Calculated properties

RPBE gives the (10-11) surface plane of Ba2Mg15Al2 (space group R-3m) a ΔE_H (RPBE) of -0.30 eV.
r2SCAN meta-GGA gives Ti2Ta2C3 (space group C2/m) (rich: C) a γ (most stable face and termination, C-rich limit) of 2.08 J/m2 and a C-rich-limit work function ϕ of the energetically favoured termination of the easiest-to-form face of 3.98 eV.
r2SCAN meta-GGA predicts that PrPd3S4 (space group Pm-3n) has a bulk modulus B_0 of 111 GPa.
r2SCAN meta-GGA predicts that Cs8Mg3Cd(SeO4)8·24H2O (space group P-1) has a heat of formation of -1.25 eV/atom.